According to r2SCAN+rVV10//rev-vdW-DF2, an adlayer of atomic O on Al-terminated Ni2Al3(10-11) (1.21 nm² cell) (remark: not checked against measurements; the surface itself rearranges; lies above a mixture of thinner and denser layers in rev-vdW-DF2) has an E_f per adsorbate at 8.3 nm⁻² (average, referenced to O2(g)) of -4.54 eV and an E_f per adsorbate at 10.8 nm⁻² (average, referenced to O2(g)) of -4.52 eV.

According to optB88-vdW//rev-vdW-DF2, an acetylacetonate (acac) adlayer on Ir(100) (1.86 nm² cell, acac: acetylacetonate) (remark: not checked against measurements) has an average formation energy per adsorbate at a coverage of 0.5 nm⁻², relative to gas-phase CH4, H2O and H2 of 3.51 eV, an average formation energy per adsorbate at a coverage of 1.1 nm⁻², relative to gas-phase CH4, H2O and H2 of 3.44 eV, an average formation energy per adsorbate at a coverage of 1.6 nm⁻², relative to gas-phase CH4, H2O and H2 of 3.44 eV, an average formation energy per adsorbate at a coverage of 2.1 nm⁻², relative to gas-phase CH4, H2O and H2 of 3.55 eV, an average formation energy per adsorbate at a coverage of 2.7 nm⁻², relative to gas-phase CH4, H2O and H2 of 3.59 eV and an average formation energy per adsorbate at a coverage of 3.2 nm⁻², relative to gas-phase CH4, H2O and H2 of 3.99 eV.